* amorphous HfO2 with 6.7 OH per nm², reaction O-[C6H12BO2]* + Hf(NMe2)4 → O-Hf(NMe2)3* + [C6H12BO2]NMe2 (Hf(NMe2)4 = tetrakis(dimethylamido)hafnium) at a full inhibitor layer of pinacolborane (bound by HBpin + H* → BC6H12O2* + H2; 3.3 per nm²), less one molecule per cell,, 1.19 nm² cell: HSE06-D3(BJ)//r²SCAN+rVV10 (remark: not checked against measurements; from a constrained structure, not a true saddle; one patch of a glass that a learned potential made; the true top may be higher) E<sub>TS</sub> relative to the separated reactants 0.46 eV, E<sub>a</sub> from the adsorbed state 1.45 eV